Calculated properties

Task: estimate the r2SCAN+rVV10 result for hexagonal WN(0001)/monoclinic In6S7(001).
Answer: d_min (film–substrate) 2.37 Å and interface dipole (ID) 0.20 eV

Task: estimate the r2SCAN+rVV10 result for P3121 BiPO4(10-10) on Cmcm InI(001).
Answer: d_min (film–substrate) 2.28 Å

Q: What does r2SCAN+rVV10 give for B2 HoRh(110)/cubic AlP(110)?
A: The d_min (film–substrate) is 2.40 Å and the interface dipole (ID) is -0.69 eV.

Task: estimate the r2SCAN+rVV10 result for 1T-PtTe2(0001)/monoclinic HfO2(10-1).
Answer: d_min (film–substrate) 2.78 Å and interface dipole (ID) -0.31 eV

Q: What does r2SCAN+rVV10 give for hexagonal Ti3Se4(11-20)/trigonal TiS2(0001)?
A: The d_min (film–substrate) is 2.46 Å and the interface dipole (ID) is -1.43 eV.

Task: estimate the r2SCAN+rVV10 result for monoclinic CuAl(001)/tetragonal Cu2S(101).
Answer: d_min (film–substrate) 2.29 Å and interface dipole (ID) -0.34 eV

Task: estimate the r2SCAN+rVV10 result for cubic DyH2(111)/hexagonal Si3N4(0001).
Answer: d_min (film–substrate) 1.54 Å and interface dipole (ID) -2.41 eV

Task: estimate the r2SCAN+rVV10 result for Fm-3m Pd(111) on P-3m1 MgI2(0001).
Answer: d_min (film–substrate) 2.73 Å and interface dipole (ID) 1.42 eV